When BaLaCuS4 in I4mm, tetragonal is calculated with RPA@r²SCAN, the formation energy from the elements is -1.6 eV atom⁻¹. When CsKH4N2 in Pm, monoclinic is calculated with PBEsol, the formation energy from the elements is -0.4 eV atom⁻¹. When SnGe2Te3 in Cm, monoclinic is calculated with PBEsol, the formation energy from the elements is -0.1 eV atom⁻¹. We ran r²SCAN-L on Ta2Nb3V in R-3m and found that its formation energy from the elements is 0.1 eV atom⁻¹. When La4PAsSb2 in P2/m, monoclinic is calculated with TM (remark: doubtful: it includes the strain energy of another functional's geometry), the formation energy from the elements is -1.4 eV atom⁻¹. When NaLiCoSnO4 in P2/m, monoclinic is calculated with HSE06, the formation energy from the elements is -1.7 eV atom⁻¹. When Ti3Ge in Cmcm is calculated with HSE06, the formation energy from the elements is -0.5 eV atom⁻¹. When Li3LuSc2Te6 in P-31m, trigonal is calculated with rMS-RPBEl, the formation energy from the elements is -1.3 eV atom⁻¹. When H6S2IBr in R3m, rhombohedral is calculated with RPA@r²SCAN, the formation energy from the elements is -0.2 eV atom⁻¹. We ran HSE06 on Ni4AgSb in C2/m, monoclinic and found that its formation energy from the elements is 0.1 eV atom⁻¹. When InGaAl2P2Sb2 in Pm is calculated with PET-MAD-S 1.6 (machine-learned potential), the formation energy from the elements is -0.4 eV atom⁻¹. We ran PBEsol on Cd3In3P3Se2S in Cm, monoclinic and found that its formation energy from the elements is -0.4 eV atom⁻¹. When RbSr2O6At in R-3, rhombohedral is calculated with PBEsol, the formation energy from the elements is -1.7 eV atom⁻¹. When In2Ga3BSb6 in Pmm2 is calculated with PBEsol, the formation energy from the elements is 0.1 eV atom⁻¹. We ran optB88-vdW on CaSc2Se4 in I422, tetragonal and found that its formation energy from the elements is -1.7 eV atom⁻¹. We ran r²SCAN on CoBa2I6 in C2/m (remark: doubtful: it includes the strain energy of another functional's geometry) and found that its formation energy from the elements is -1.6 eV atom⁻¹. When MoPt3 in Pmmn is calculated with SevenNet-0 (machine-learned potential), the formation energy from the elements is -0.4 eV atom⁻¹. When La2Al3Ge in Pmm2 is calculated with SevenNet-0 (machine-learned potential), the formation energy from the elements is -0.6 eV atom⁻¹. We ran SevenNet-0 (machine-learned potential) on Mg2CdZnSe4 in P-42m, tetragonal and found that its formation energy from the elements is -1.0 eV atom⁻¹. When Mo3Ni2 in C2/m, monoclinic is calculated with AM05 (remark: doubtful: it includes the strain energy of another functional's geometry), the formation energy from the elements is 0.0 eV atom⁻¹. When Zr2ZnC in P63/mmc, hexagonal is calculated with optB86b-vdW, the formation energy from the elements is -0.6 eV atom⁻¹. We ran r²SCAN on BaAg2As2 in I4/mmm, tetragonal and found that its formation energy from the elements is -0.6 eV atom⁻¹. When Hf2Zr2C in P-3m1, trigonal is calculated with LDA, the formation energy from the elements is -0.4 eV atom⁻¹. When SrAgIn in Imm2 is calculated with LDA (remark: doubtful: it includes the strain energy of another functional's geometry), the formation energy from the elements is -0.4 eV atom⁻¹. When YScAu2Ga2 in P-3m1, trigonal is calculated with HSE06 (remark: doubtful: it includes the strain energy of another functional's geometry), the formation energy from the elements is -0.9 eV atom⁻¹. We ran PET-MAD-S 1.6 (machine-learned potential) on Au2HPS4 in P1, triclinic and found that its formation energy from the elements is -0.2 eV atom⁻¹. When Al2AuCu9 in P-3m1 is calculated with WC (remark: doubtful: it includes the strain energy of another functional's geometry), the formation energy from the elements is -0.1 eV atom⁻¹. We ran PBEsol on Ba2PtSe in R-3m and found that its formation energy from the elements is -1.2 eV atom⁻¹. We ran PBEsol on Lu4Pd3PtBi4 in P-43m, cubic and found that its formation energy from the elements is -0.9 eV atom⁻¹. When Au5Pt3 in P4/mmm is calculated with HSE06, the formation energy from the elements is 0.0 eV atom⁻¹. We ran MS2 on Ag3Ga in Pm-3m, cubic and found that its formation energy from the elements is 0.0 eV atom⁻¹. When RbLiTeO4 in I-4 is calculated with r²SCAN, the formation energy from the elements is -1.6 eV atom⁻¹.